First-principles data

ZnCuCl4 (No. 115), -2.25% biaxial strain in the (001) plane, other dimensions held
functional: PBE+D3(BJ)
density of states within about 0.2 eV of the Fermi level: 0.605 states/eV per atom
spin polarisation near the Fermi level: -39.09 %
largest spin moment on one atom: 0.417 μB
energy relative to the unstrained cell: 4.443 meV/atom
mean in-plane stress, positive in tension: -1.211 GPa

TiSi (No. 65)
functional: PW91
density of states within about 0.2 eV of the Fermi level: 0.582 states/eV per atom
mean Fermi velocity: 4.382 10⁵ m/s

IrTiO4 (No. 119), +2% uniaxial strain along [110], other dimensions held
functional: SCAN
density of states within about 0.2 eV of the Fermi level: 0.604 states/eV per atom

PbSnNi3S2 (No. 166), +3% biaxial strain in the (0001) plane
functional: PBE+rVV10L
density of states within about 0.2 eV of the Fermi level: 0.501 states/eV per atom